Computed values

1. TiTa3Si2C6 [P3m1, trigonal]: MACE-MPA-0 (machine-learned potential) (remark: without LO-TO splitting) highest optical phonon frequency at Γ 598 1/cm
2. C6H6Se4 [P2_1, monoclinic]: rVV10 me* 2.26 m_0
3. MoMnIrGe [F-43m]: GGA-PBEsol (remark: doubtful) formation energy from the elements -0.2 eV atom⁻¹
4. Ba2Cu2Cd2Te5 [P1, triclinic]: GGA-PBEsol calculated direct band gap 0.885 eV
5. CsGeN [P4/nmm, tetragonal]: HSE (remark: doubtful) formation energy from the elements 0.2 eV atom⁻¹
6. B5N4P [I-4m2, tetragonal]: HSE calculated direct band gap 2.405 eV
7. InGeP [P6_3mc, hexagonal], (11-20) in-plane biaxial strain of -1.5%: GGA-PBEsol V/N 21 A^3/atom
8. PdAg2Se [Cmcm, orthorhombic]: HSE (remark: doubtful: it includes the strain energy of another functional's geometry) formation energy from the elements -0.3 eV atom⁻¹